First-principles data

gaseous SnH2(OH), name: dihydrido(hydroxo)tin | G0W0@ωB97X-D3(BJ)//ωB97X-D3(BJ) (remark: not checked against measurements) | binding energy of occupied level 1 (counted from the highest, with levels of like energy grouped) 8.6 eV | binding energy of occupied level 2 (counted from the highest, with levels of like energy grouped) 11.2 eV | binding energy of occupied level 3 (counted from the highest, with levels of like energy grouped) 11.6 eV | binding energy of occupied level 4 (counted from the highest, with levels of like energy grouped) 12.2 eV | binding energy of occupied level 5 (counted from the highest, with levels of like energy grouped) 12.2 eV | binding energy of occupied level 6 (counted from the highest, with levels of like energy grouped) 12.6 eV
diamond-structure Ge (Fd-3m) in which Ti replaces 1.56% of the atoms (N_Ti = 6.8×10²⁰ cm⁻³), periodic dopants in charge state q = 0, undoped lattice parameters from r2SCAN, w/o SOC, CB edge taken as E_c(L) | LAK on r2SCAN geometries (remark: not checked against measurements) | shift of the valence band edge on doping (aligned at the host's cores) -0.151 eV | spectral weight kept by the valence band edge 87 % | share of the valence band edge on Ti 9.3 % | shift of the conduction band edge on doping (aligned at the host's cores) 0.058 eV | spectral weight kept by the conduction band edge 87 % | share of the conduction band edge on Ti 0.5 %
cubic GaP (gallium monophosphide) (F-43m, no. 216), non-dissociated screw dislocation, Burgers vector 1/2⟨110⟩, line along ⟨110⟩, core structure: glide set, reconstructed with a double period, dipole array with cores 19 Å apart | HSE06 on r2SCAN geometries (remark: the same calculation in r2SCAN missed its lab check; the lowest core is split in two, so its energy depends on the cell) | core energy above that of the lowest structure in r2SCAN 0.043 eV/Å
cation-deficient wurtzite AlN with 2.08% of cation sites vacant to compensate Hf on 6.25% of cation sites, -2% biaxially strained (0001) film, disorder represented by a single Al44Hf3N48 SQS, concerted polarization flip through the flat-layered hexagonal structure | DFT (PBEsol) (remark: not checked against measurements) | switching barrier 461.2 meV per formula unit | energy of the reversed state relative to the start, with the dopants left in place 3.1 meV per formula unit | spontaneous polarization (half the charge switched along c) 137.2 μC/cm²
GeH2(OH)-GeH3 germanium cluster model with its Ge-Ge bond oxidized by H2O2 and HF in aqueous solution, 3 more explicit waters, c(etchant) = 1 mol/L, etchant preassembled, oxidation in multiple steps | ωB97M-V/SMD//B3LYP-D4 (remark: this method missed its lab check; probably too high, as this functional overestimates saddles with a long O-O bond; ωB97M-V's barriers for Ge and SiGe are far above those from measured etch rates) | Gibbs energy barrier at 25 °C (largest rise from the reactants or any minimum reached first) 124.2 kJ/mol | log10 of the Eyring rate per bond in s⁻¹ (25 °C, 1 mol/L of preassociated etchant) -9.0
α-cristobalite SiO2(101) with 4.9 single silanols per nm², band of the bend of OH bonded to Si (mixed with the Si-O stretch of O bonded to Hf and Si; one mode per cell) at the reacting site after the step O-Hf(OMe)3* → O-HfH(OMe)2* + H2C=O (earlier: Hf(OMe)4 monomer binds at O-H and loses OMe as MeOH), 1.6 nm² cell | DFT (PBEsol) (remark: such values missed their lab check in r2SCAN+rVV10; another conformer than in r2SCAN+rVV10; the product may have lower forms) | harmonic wavenumber 1023 cm-1
CoSi2 (Fm-3m), Bi migration by the vacancy mechanism, on Si's site, paired with a vacancy of Si | RPBE on r2SCAN geometries (remark: not checked against measurements; activation energies built on it missed their lab check) | migration barrier (in all three dimensions) 1.66 eV | top of the highest hop in which the guest moves (above the lowest guest-vacancy pair) 1.66 eV
Si3≡C• dangling bond near the SiO2/4H-SiC polar-face interfaces, model 4, interface 2 (SiO2 on the carbon face, (000-1), of 4H-SiC), 0.9 Å into the 4H-SiC | r2SCAN meta-GGA (remark: one site in one model; the same calculation in HSE06 failed its lab check) | transition level above valence band of 4H-SiC (0/-1) 1.37 eV
amorphous InZnO_x (In/Zn = 2/1), O atom (bonded to 1 In and 3 Zn; 3.69 Å from the defect) at interstitial H (charge -1; as a hydroxyl; nearest metals Zn at 2.2 Å, In at 2.3 Å, In at 2.4 Å, In at 2.6 Å and Zn at 2.7 Å) | LAK on r2SCAN geometries (remark: such values missed their lab check; a learned potential made the glass; it may ionize in a larger cell; metals trap two of the electrons, and in HSE06 such forms are almost never as stable as charge +1; includes a lasting rearrangement of the glass) | quadrupole coupling C_Q of ¹⁷O -2.36 MHz
amorphous GaZnO_x (Ga/Zn = 5/1), H atom (neighbours Ga at 1.61 Å (which has 3 O), Zn at 1.73 Å (3 O); nearest O at 2.39 and 2.66 Å) at an O vacancy holding two H (charge 0; as two H on metals; the missing O was bonded to 2 Ga and 1 Zn; nearest metals Ga at 1.7 Å, Ga at 1.9 Å, Zn at 2.0 Å, Ga at 3.0 Å and Ga at 3.2 Å) | LAK on r2SCAN geometries (remark: such values missed their lab check, which had only other elements; a learned potential made the glass) | quadrupole coupling C_Q of ²H 0.103 MHz | field-gradient asymmetry η 0.04
the aqueous cleavage of the Ge-O bond of GeH(SiH3)2-OH (a cluster model of SiGe) by HCl, 3 further explicit waters, etchant at 1 mol/L, its parts already together, an alternative to the lowest path found, direct path with no adduct | PBE0-D3(BJ)/SMD//B3LYP-D4 (remark: this method missed its lab check) | Gibbs energy barrier at 25 °C (largest rise from the reactants or any minimum reached first) 30.7 kJ/mol
Si–N bond-breaking reaction between HF2⁻ and a cluster mimicking silicon nitride (Si(OH)3-NHSiH3) under aqueous conditions, no extra explicit H2O, [etchant] = 1 M, associative mechanism | ωB97M-V/SMD//B3LYP-D4 (remark: this method missed its lab check; the change with temperature is unreliable; with so few waters the barrier may be far off; ωB97M-V's Si-N barriers are far below those from measured etch rates) | Gibbs energy barrier at 80 °C (largest rise from the reactants or any minimum reached first) 44.7 kJ/mol | log10 of the Eyring rate per bond in s⁻¹ (80 °C, 1 mol/L of etchant) 6.2